At the r2SCAN+rVV10 level, a gain peak (mostly the symmetric C-H stretch of CH3 bonded to O) in the infrared difference spectrum (after less before, reacting groups only, field normal to the surface, 20 cm-1 line width) of the step O-H* + O-Hf(OMe)3* → (O)2Hf(OMe)2* + MeOH (earlier: Hf(OMe)4 monomer binds at O-H and loses OMe as MeOH) on amorphous SiO2 with 4.1 OH per nm² (1.5 nm² cell) (remark: not checked against measurements; one small patch, and a learned potential made the glass; the product may have lower forms) shows a ΔI_IR gained per cell (equal-height single line) of 45 km/mol. At the rev-vdW-DF2 level, the band of the bend of OH bonded to two Hf (the 2nd highest in wavenumber of 4 such; one mode per cell) at the reacting site after the step O-H* + Si(nPr)Cl3 → O-Si(nPr)Cl2* + HCl on hydroxylated (-111) face of monoclinic-phase HfO₂ with singly coordinated OH at 2.3 nm⁻² and bridging OH at 2.3 nm⁻² (cell area 1.3 nm²) (remark: such values missed their lab check in r2SCAN+rVV10; the product may have lower forms) shows a vibrational frequency in the harmonic approximation of 993 cm^-1.